{"formula": "Ca3Ni3Au2", "sg": "R-3m", "xc": "r2SCAN meta-GGA", "ΔE_f [eV per atom]": -0.38}
{"formula": "Mo4PdAu3C2", "sg": "P-3m1, No. 164", "xc": "r2SCAN meta-GGA", "magnetic moment per atom [μB per atom]": 0.00}
{"formula": "InGa3Se5", "sg": "P1", "case": "(001) surface", "xc": "r2SCAN+rVV10", "remark": "may be polar", "surface energy σ [J/m²]": 0.47}
{"formula": "ZrTa4As", "sg": "P4/nmm, No. 129", "xc": "DFT (PBEsol)", "volume [Å3/atom]": 18.4}
{"formula": "MoGa6Al7Sb6As7Cl", "sg": "R3, No. 146", "xc": "r2SCAN+rVV10", "crystallographic density D_x [g/cc]": 4.58, "energy relative to the most stable decomposition products [meV atom⁻¹]": 255, "cohesive energy of the solid [eV per atom]": 3.43, "total density of states (TDOS) at E_F [per eV per atom]": 0.01}
{"formula": "TiSiSe", "sg": "P4/nmm, No. 129", "xc": "r2SCAN meta-GGA", "crystallographic density D_x [g/cc]": 4.90, "energy relative to the most stable decomposition products [meV atom⁻¹]": -2, "cohesive energy of the solid [eV per atom]": 4.90, "total density of states (TDOS) at E_F [per eV per atom]": 0.23}
{"formula": "Ca4MgIr2ICl", "sg": "I4/mcm, No. 140", "xc": "DFT (PBEsol)", "ΔE_f [eV per atom]": -0.86}
{"formula": "Y3Pd", "sg": "Pnma, No. 62", "xc": "r2SCAN meta-GGA", "modulus of rigidity [GPa]": 19, "modulus of elasticity [GPa]": 51}